DFT results

Calculations on orthorhombic Hf2ZrCo3Zn3In3 in Imm2 with PET-OMat-S (machine-learned potential) yield a G_H of 38.41 GPa, a Hill-averaged Young's modulus of 104.3 GPa, a max. Γ phonon freq. (computed cell) of 215.1 cm-1, an energy of mixing ΔE_mix (reference states: ZrCoZnIn and HfCoZnIn, both in space group F-43m) of -0.216 meV/atom, a Poisson's ratio ν_H in the Hill approximation of 0.358 and a polycrystalline longitudinal sound velocity of 4.203 km/s.
With MACE-MPA-0 (machine-learned potential), we obtain for cubic AgMgRhH6 in F-43m a G_H of 17.58 GPa, a Hill-averaged Young's modulus of 48.70 GPa, an elastic stiffness coefficient c11 of 96.17 GPa, an elastic stiffness coefficient c12 of 58.00 GPa, an elastic stiffness coefficient c44 of 16.64 GPa and a Poisson's ratio ν_H in the Hill approximation of 0.385.
With PET-OMAD-S (machine-learned potential), we obtain for monoclinic Ag2HgHfSTe3 in Cm a G_H of 8.68 GPa, a Hill-averaged Young's modulus of 24.36 GPa, a Poisson's ratio ν_H in the Hill approximation of 0.402, a polycrystalline longitudinal sound velocity of 2.760 km/s, a transverse elastic wave velocity in the polycrystal of 1.116 km/s and a Debye temperature (elastic) of 121.0 K.
Calculations on hexagonal TiNiP in P63/mmc with PET-OMat-S (machine-learned potential) yield a G_H of 75.44 GPa, a Hill-averaged Young's modulus of 197.3 GPa, an elastic stiffness coefficient c11 of 317.9 GPa, an elastic stiffness coefficient c12 of 183.9 GPa, an elastic stiffness coefficient c13 of 101.5 GPa and an elastic stiffness coefficient c33 of 206.4 GPa.
With AM05, we obtain for trigonal SrMoF6 in P312 a G_H of 7.11 GPa, a Hill-averaged Young's modulus of 19.79 GPa, an elastic stiffness coefficient c11 of 31.16 GPa, an elastic stiffness coefficient c12 of 24.45 GPa, an elastic stiffness coefficient c13 of 32.86 GPa and an elastic stiffness coefficient c33 of 64.64 GPa.
With PET-MAD-S 1.6 (machine-learned potential), we obtain for cubic Na2AuBr in Fm-3m a G_H of 11.92 GPa, a Hill-averaged Young's modulus of 30.39 GPa, an elastic stiffness coefficient c11 of 59.02 GPa, an elastic stiffness coefficient c12 of 4.29 GPa, an elastic stiffness coefficient c44 of 6.30 GPa and a Poisson's ratio ν_H in the Hill approximation of 0.275.
With PET-OMat-S (machine-learned potential), we obtain for rhombohedral ordered ScSe0.5S0.5 in R3m a G_H of 53.65 GPa, a Hill-averaged Young's modulus of 133.9 GPa, an elastic stiffness coefficient c11 of 146.6 GPa, an elastic stiffness coefficient c12 of 48.01 GPa, an elastic stiffness coefficient c13 of 60.25 GPa and an elastic stiffness coefficient c33 of 169.7 GPa.
Calculations on cubic Mn4Ni4BiSb3 in P-43m with PET-OMat-S (machine-learned potential) yield a G_H of 47.65 GPa, a Hill-averaged Young's modulus of 122.4 GPa, an elastic stiffness coefficient c11 of 151.5 GPa, an elastic stiffness coefficient c12 of 66.13 GPa, an elastic stiffness coefficient c44 of 51.30 GPa and a Poisson's ratio ν_H in the Hill approximation of 0.284.